DFT results

HSE06 ΔSCF on r²SCAN+rVV10 geometries gives a C atom (in C5H5FeO3; bonded to H, O and 2 C; one of 2 alike) of the adsorbed product of the step O-Fe(C5H5)* + O3 → O-Fe(C5H5O3)* (earlier: FeCp2 binds at O-H and loses Cp as CpH) on α-cristobalite SiO2 (101) with silanol number αOH = 4.9 nm⁻² (single silanols) (areal coverage of 0.61 per square nanometer) (remark: not checked against measurements; the product may have lower forms; less sure, as electrons probably drifted into a level that the hole pulls down) a core-level C 1s binding-energy shift (relative to C bonded to H, 2 C and Fe in gaseous FeCp2) of 2.05 eV. r²SCAN ΔSCF on r²SCAN+rVV10 geometries predicts that a C atom (in C6H18N3Si; bonded to 3 H and N; 3.9 Å above the adsorbate-free surface's top heavy atom) of reacted SiH(NMe2)3 (split into C6H18N3Si (on Ta) and H (on Ta)) on bare Ta(110) slab (areal coverage of 0.81 per square nanometer) (remark: not checked against measurements; other products may be lower) has a work-function-corrected C 1s BE shift (adsorbate-free surface Φ added) relative to C coordinated to 3 H and one N in tris(dimethylamino)silane (TDMAS) vapor of -0.55 eV, an initial-state part of the C 1s shift (relative to C bonded to 3 H and N in gaseous SiH(NMe2)3, after adding the adsorbate-free surface's work function) of 1.20 eV and a final-state (screening) part of the C 1s shift (relative to C bonded to 3 H and N in gaseous SiH(NMe2)3, after adding the adsorbate-free surface's work function) of -1.75 eV. r²SCAN ΔSCF on r²SCAN+rVV10 geometries predicts that a C atom (bonded to 2 F and C, and to Ge of the surface; C-F 1.37 Å, C-C 1.50 Å, C-surface Ge 2.05 Å) of intact adsorbed hexafluorobutadiene on bare Ge(100), with buckled dimers (p(2×2)) (coverage 0.78 per nm²) (remark: not checked against measurements) has a C 1s core-electron binding energy shift (ΔCEBE) relative to C bound to 2 F and C in an isolated C4F6 molecule of -3.01 eV, an initial-state C 1s binding energy shift with respect to C bound to 2 F and another C in gaseous C4F6 of -0.82 eV and a core-hole screening contribution to the C 1s binding energy shift with respect to C bound to 2 F and another C in gaseous C4F6 of -2.19 eV. PBEsol ΔSCF on r²SCAN+rVV10 geometries gives a C atom (bonded to O and 2 C, and to Pd of the surface; C-O 1.35 Å, C-C 1.43 to 1.52 Å, C-surface Pd 2.16 Å) of intact adsorbed hexafluoroacetylacetone (enol) on bare Pd(111) slab (areal coverage of 0.95 per square nanometer) (remark: not checked against measurements) a core-level C 1s binding-energy shift (relative to C bonded to O and 2 C in gaseous Hhfac, 1.31, 1.36 and 1.52 Å from its heavy neighbours, after adding the adsorbate-free surface's work function) of -2.87 eV. r²SCAN ΔSCF on r²SCAN+rVV10 geometries gives a C atom (bonded to 2 H, O and C; one of 4 alike) of intact adsorbed Hf(OEt)4 on bare Ru(0001) slab (areal coverage of 0.63 per square nanometer) (remark: not checked against measurements) a core-level C 1s binding-energy shift (relative to C bonded to 2 H, O and C in gaseous Hf(OEt)4, after adding the adsorbate-free surface's work function) of -0.97 eV, an initial-state part of the C 1s shift (relative to C bonded to 2 H, O and C in gaseous Hf(OEt)4, after adding the adsorbate-free surface's work function) of 1.26 eV and a final-state (screening) part of the C 1s shift (relative to C bonded to 2 H, O and C in gaseous Hf(OEt)4, after adding the adsorbate-free surface's work function) of -2.23 eV. HSE06 ΔSCF on r²SCAN+rVV10 geometries gives a C atom (bonded to 3 H and C; one of 3 alike) of intact adsorbed AlEt3 on bare GaN(10-10) (coverage 1.01 per nm²) (remark: not checked against measurements; at best metastable, as a reacted form is lower) a C 1s binding energy shift relative to C bonded to 3 H and C in gas-phase AlEt3 of -0.46 eV. RPBE ΔSCF on r²SCAN+rVV10 geometries gives a C atom (in CH3; bonded to 3 H, and to 3 Mo of the surface) of reacted SiMe3F (split into C2H6FSi (on Mo) and CH3 (on Mo)) on bare Mo(110) slab (areal coverage of 0.89 per square nanometer) (remark: not checked against measurements; other products may be lower) a core-level C 1s binding-energy shift (relative to C bonded to 3 H and Si in gaseous SiMe3F, after adding the adsorbate-free surface's work function) of -1.44 eV. HSE06 ΔSCF on r²SCAN+rVV10 geometries predicts that a C atom (bonded to 3 H and Si; one of 3 alike) of intact adsorbed SiMe3(NMe2) on hydroxylated wurtzite ZnO(0001) surface with 5.6 OH per nm² in bridge sites (areal coverage of 0.92 per square nanometer) (remark: not checked against measurements; the slab has an unscreened polarization field; a bond of the surface opens) has a C 1s BE shift referenced to C attached to 3 H and one Si in TMSDMA vapor of -1.25 eV. r²SCAN ΔSCF on r²SCAN+rVV10 geometries predicts that a C atom (in C4H9S; bonded to 2 H and 2 C; one of 2 alike) of reacted BuSH (split into C4H9S (on Si) and H (on Si)) on bare, unpassivated NiSi(010) (space group No. 62, Pnma setting, b shortest) (areal coverage of 0.89 per square nanometer) (remark: not checked against measurements; the thin slab distorts; the surface is metastable, as it has a lower form; other products may be lower; the hole is probably overscreened in this small cell) has a core-level C 1s binding-energy shift (relative to C bonded to 2 H and 2 C in gaseous BuSH, the higher in binding energy of 2 such, after adding the adsorbate-free surface's work function) of -0.97 eV, an initial-state part of the C 1s shift (relative to C bonded to 2 H and 2 C in gaseous BuSH, the higher in binding energy of 2 such, after adding the adsorbate-free surface's work function) of 0.51 eV and a final-state (screening) part of the C 1s shift (relative to C bonded to 2 H and 2 C in gaseous BuSH, the higher in binding energy of 2 such, after adding the adsorbate-free surface's work function) of -1.48 eV. PBEsol ΔSCF on r²SCAN+rVV10 geometries gives a C atom (bonded to H, O and 2 C) of intact adsorbed iPrOH on aminated monoclinic HfO2(001) with 3.8 × 10¹⁴ cm⁻² bridging NH2 and 3.8 × 10¹⁴ cm⁻² bridging OH (areal coverage of 0.95 per square nanometer) (remark: not checked against measurements; the surface is metastable, as it has a lower form) a C 1s core-level shift (CLS) vs. C bonded to H, O and 2 C in gas-phase iPrOH of -0.60 eV. HSE06 ΔSCF on r²SCAN+rVV10 geometries predicts that a C atom (in C2H5Zn; bonded to 3 H and C) of the adsorbed product of the step O-H* + ZnEt2 → O-ZnEt* + C2H6 on amorphous Al2O3 with 7.2 OH per nm² (coverage 0.90 per nm²) (remark: not checked against measurements; one small patch, and a learned potential made the glass; the surface is metastable, as it has a lower form; the product may have lower forms) has a core-level C 1s binding-energy shift relative to C bonded to 3 H and C in gaseous ZnEt2 of -0.27 eV. RPBE ΔSCF on r²SCAN+rVV10 geometries predicts that a C atom (bonded to H, 2 C and Ru; one of 4 alike) of intact adsorbed Ru(EtCp)2 on bare Cu(100) slab (areal coverage of 0.99 per square nanometer) (remark: not checked against measurements; partly dissociated, with a bond stretched by over 18%; a charge-transfer final state, so the main line may lie higher) has a core-level C 1s binding-energy shift (relative to C bonded to H, 2 C and Ru in gaseous Ru(EtCp)2, a mean over 4 such atoms, after adding the adsorbate-free surface's work function) of -0.54 eV.